First-principles data

Al3 As2 Ga1 N2 (P3m1, #156), V_As[0] center (next to 4 Al), 32-atom cell | PBEsol | mean density of states in a window of roughly ±0.4 eV centred on EF 0.184 states/eV per atom
In4 Pt1 Sr1 (P2₁/m, #11), V_Pt[0] center, 24-atom cell | r2SCAN | mean density of states in a window of roughly ±0.4 eV centred on EF 0.379 states/eV per atom
Se1 Si1 Y2 (P4/mmm, #123) | TM | mean density of states in a window of roughly ±0.4 eV centred on EF 0.259 states/eV per atom
Cu1 Pt6 Sb1 (P4/mmm, #123), Zn_Pt center (next to 4 Cu and 8 Pt), 1 in 24 | HISS | mean density of states in a window of roughly ±0.4 eV centred on EF 0.398 states/eV per atom
Mo1 N1 Nb1 (P4/nmm, #129) | LDA | mean density of states in a window of roughly ±0.4 eV centred on EF 0.328 states/eV per atom
KCuF3 (Pm-3m) | PBEsol | mean density of states in a window of roughly ±0.4 eV centred on EF 0.332 states/eV per atom
La5 Ni2 Sb1 (Fmmm, #69), Sn_Sb center, 1 in 4 | PBEsol | mean density of states in a window of roughly ±0.4 eV centred on EF 1.260 states/eV per atom
Al2 Ga1 Zr1 (P4/mmm, #123) | PBEsol | mean density of states in a window of roughly ±0.4 eV centred on EF 0.442 states/eV per atom
Ge1 Hf5 Sn2 Zr1 (Amm2, #38) | LDA | mean density of states in a window of roughly ±0.4 eV centred on EF 0.526 states/eV per atom
Ni3 W4 (P1, #1), Nb_W center (site 2 of 4), 1 in 16 | HSE06 | mean density of states in a window of roughly ±0.4 eV centred on EF 0.625 states/eV per atom
Ga2 La1 Pd5 Y1 (P4/mmm, #123), Pb_Ga center, 1 in 8 | HSE06 | mean density of states in a window of roughly ±0.4 eV centred on EF 0.385 states/eV per atom
Ag3 Al4 Sr2 Zn1 (P4̄m2, #115) | HSE06 | mean density of states in a window of roughly ±0.4 eV centred on EF 0.399 states/eV per atom
cubic perovskite BaNbO₃ (Pm3̄m, #221), Si_Nb center, 1 in 7 | PBEsol | mean density of states in a window of roughly ±0.4 eV centred on EF 0.234 states/eV per atom
N4 Ta1 Ti4 (I4/m, #87) | PBEsol | mean density of states in a window of roughly ±0.4 eV centred on EF 0.426 states/eV per atom
Al2 Ca1 Hf5 N2 (P1̄, #2), far pair | mBEEF | mean density of states in a window of roughly ±0.4 eV centred on EF 0.532 states/eV per atom
Fe1 Ir2 Mg1 (Fm3̄m, #225), Ir_Mg[0] center, 32-atom cell | MS-PBEl | mean density of states in a window of roughly ±0.4 eV centred on EF 0.529 states/eV per atom | DOS spin polarization near EF 25.67 % | total spin magnetic moment of the cell 34.52 μB | maximum local spin moment 3.375 μB
Zr₃AlC₂ MAX phase, Sr_Zr center (6-fold site), 1 in 18 | HSE06 | mean density of states in a window of roughly ±0.4 eV centred on EF 0.237 states/eV per atom
Ca1 Cu4 Si3 (P4/mmm, #123), V_Ca[0] center, 32-atom cell | LDA | mean density of states in a window of roughly ±0.4 eV centred on EF 0.393 states/eV per atom
AgCuZnGeTe4 (I-4) | TASK | mean density of states in a window of roughly ±0.4 eV centred on EF 0.082 states/eV per atom
NiAs-type scandium monotelluride (P6₃/mmc, #194), Ti_Sc center, 1 in 18 | PBEsol | mean density of states in a window of roughly ±0.4 eV centred on EF 0.796 states/eV per atom | DOS spin polarization near EF 1.22 % | total spin magnetic moment of the cell 1.093 μB | maximum local spin moment 0.919 μB
Mg2 Ru1 Sn1 (P6₃/mmc, #194), Mg_Ru[0] center, 32-atom cell | HSE06 (remark: doubtful: the average over energy may be far from the value at the Fermi level itself, and can even change the other way) | mean density of states in a window of roughly ±0.4 eV centred on EF 0.452 states/eV per atom
Mo1 Nb1 Rh1 Ta1 (F4̄3m, #216) | r2SCAN | mean density of states in a window of roughly ±0.4 eV centred on EF 0.857 states/eV per atom
rutile-type ruthenium dioxide, S_O center, 1 in 16 | r2SCAN+D3(BJ)-ATM | mean density of states in a window of roughly ±0.4 eV centred on EF 0.578 states/eV per atom
Hf1 N4 Ti1 Zr2 (P4mm, #99), W_Zr center (site 1 of 2), 1 in 8 | mBEEF | mean density of states in a window of roughly ±0.4 eV centred on EF 0.363 states/eV per atom
TiSnS4 (P21/c) | N12 | mean density of states in a window of roughly ±0.4 eV centred on EF 0.403 states/eV per atom
Ga2 Mg3 Pd1 Y3 (P31m, #157) | rMS-RPBEl | mean density of states in a window of roughly ±0.4 eV centred on EF 0.714 states/eV per atom
Cu1 Rh3 Ti2 (P3̄m1, #164) | r2SCAN+SOC | mean density of states in a window of roughly ±0.4 eV centred on EF 0.383 states/eV per atom
Rh5NiIn6 (P2/m), neutral In vacancy (next to 6 In, 1 Ni and 7 Rh), 24-atom cell | optB88-vdW | mean density of states in a window of roughly ±0.4 eV centred on EF 0.416 states/eV per atom
Co2In3 (P-3m1), neutral In interstitial, 30-atom cell | PBEsol | mean density of states in a window of roughly ±0.4 eV centred on EF 0.938 states/eV per atom | maximum local spin moment 0.000 μB
La8Ge5Sb (I-4), neutral La interstitial, 28-atom cell | PBEsol | mean density of states in a window of roughly ±0.4 eV centred on EF 0.680 states/eV per atom
Ba2Pd4AuSn3 (P-4m2) | optPBE-vdW | mean density of states in a window of roughly ±0.4 eV centred on EF 0.540 states/eV per atom
N1 Np2 Sb1 (R3̄m, #166), C_N center, 25% C | LDA (remark: doubtful: it relaxed to a cell whose proportions differ from the given one's by over 8%) | mean density of states in a window of roughly ±0.4 eV centred on EF 2.331 states/eV per atom | DOS spin polarization near EF 53.64 % | total spin magnetic moment of the cell 21.54 μB | maximum local spin moment 2.238 μB